First-principles data

Formula, Symmetry, Case, Functional, Remark, Result
zinc-blende InP, F-43m, "Ir_In center, 1 out of 16", DD-RSH-CAM, doubtful, net spin magnetic moment per cell 1.995 Bohr magnetons
rutile WO2, P42/mnm, "(101) surface, 9.4 Å film", DFT (r2SCAN), -, mean distance to the closest neighbouring atom 1.942 Å; vertical distance between the film's topmost and bottommost nuclei 8.326 Å; min. internuclear distance 1.866 Å
Si6C5Ge, Pm, "neutral C vacancy (site 4 of 5), 24-atom cell, from the pure elements", DFT (LDA), doubtful: it includes the strain energy of another functional's geometry, formation energy E_f 2.91 eV
Ag4Ba3La(110) slab, P4/mmm, 13.9 Å thick film, MACE-MPA-0 (machine-learned potential), -, surface energy 0.41 J/m2
Co3FeNi3, I4mm, -, DFT (r2SCAN), -, calculated electronic band gap 0.00 eV
Sc2Ni6Si, -, "(0001) film, about 11 Å thick (on the ordered crystal's own axes), with Pt for the outermost Ni", hybrid DFT (HSE06), -, calculated electronic band gap 0.00 eV
CaLa2Te3, -, "(10-10) film, about 12 Å thick ({211} on the underlying cubic axes), with Y for the outermost La", hybrid DFT (HSE06), -, calculated electronic band gap 0.00 eV
CaCu2GeS4, I-42m, "(100) surface, 11.6 Å film", hybrid DFT (HSE06), -, ionisation energy 5.79 eV